DFT results

BaCu2In (R-3m) was studied in LDA, where its density of states within about 0.2 eV of the Fermi energy equals 0.583 states/eV per atom and its average band velocity magnitude at E<sub>F</sub> equals 5.190 10⁵ m/s.